First-principles data

TlPb3Te4 in Pm-3m, H interstitial defect | r2SCAN | binding energy of one added H atom -0.48 eV | volume that one added H atom takes up 22.1 Å³ | change of the cell's net moment with one H atom added 0.00 μB
Fe6AlGe in P-6m2, H interstitial defect | r2SCAN | binding energy of one added H atom -0.07 eV | volume that one added H atom takes up 1.5 Å³ | change of the cell's net moment with one H atom added -0.37 μB | net moment lost on adding one H atom 0.37 μB
Sm3Y2Pt2Pb in I-42m, H interstitial defect | r2SCAN (remark: 4f moments left out) | binding energy of one added H atom 1.20 eV | volume that one added H atom takes up 0.0 Å³ | change of the cell's net moment with one H atom added 0.00 μB
Y4ScPt3 in I4/mcm, H interstitial defect | r2SCAN | binding energy of one added H atom 0.90 eV | volume that one added H atom takes up 0.2 Å³ | change of the cell's net moment with one H atom added 0.00 μB
NiZnAs in P-42m, interstitial H | r2SCAN | binding energy of one added H atom -0.82 eV | volume that one added H atom takes up 3.7 Å³ | change of the cell's net moment with one H atom added 0.00 μB
Mo5Al13 in C2/m, interstitial H | r2SCAN | binding energy of one added H atom 0.14 eV | volume that one added H atom takes up 2.5 Å³ | change of the cell's net moment with one H atom added -0.77 μB
ZrCu4Si2 in P42/mnm, H interstitial defect | r2SCAN | binding energy of one added H atom -0.53 eV | volume that one added H atom takes up 2.1 Å³ | change of the cell's net moment with one H atom added 0.00 μB
Ca3In2Si3O12 in Ia-3d, H interstitial defect | r2SCAN | binding energy of one added H atom -2.62 eV | volume that one added H atom takes up 11.6 Å³ | change of the cell's net moment with one H atom added 1 μB
TiMn in Pm-3m, H interstitial defect | r2SCAN | binding energy of one added H atom 0.38 eV | volume that one added H atom takes up 1.0 Å³ | change of the cell's net moment with one H atom added -1.07 μB | net moment lost on adding one H atom 1.07 μB
B2 NiGa in Pm-3m, interstitial H | r2SCAN | binding energy of one added H atom -1.04 eV | volume that one added H atom takes up 4.0 Å³ | change of the cell's net moment with one H atom added 0.00 μB
Li2MnP4O12 in Pnma, H interstitial defect | r²SCAN+U | binding energy of one added H atom -2.49 eV | volume that one added H atom takes up 0.2 Å³ | change of the cell's net moment with one H atom added 1 μB
ZnAl in R-3m, H interstitial defect | r2SCAN | binding energy of one added H atom -0.76 eV | volume that one added H atom takes up 3.7 Å³ | change of the cell's net moment with one H atom added 0.00 μB
BeGaSiN3 in Cc, H interstitial defect | r2SCAN | binding energy of one added H atom -3.29 eV | volume that one added H atom takes up 2.5 Å³ | change of the cell's net moment with one H atom added 1 μB
TiAl3 in I4/mmm, interstitial H | r2SCAN | binding energy of one added H atom -0.23 eV | volume that one added H atom takes up 1.7 Å³ | change of the cell's net moment with one H atom added 0.00 μB
ordered BeSn0.5Si0.5P2 in I-4, H interstitial defect | r2SCAN (remark: may include the filling of a band) | binding energy of one added H atom -1.75 eV
ordered Zr0.5Ti0.5N in P63/mmc, H interstitial defect | r2SCAN | binding energy of one added H atom -0.98 eV | volume that one added H atom takes up 2.2 Å³ | change of the cell's net moment with one H atom added 0.00 μB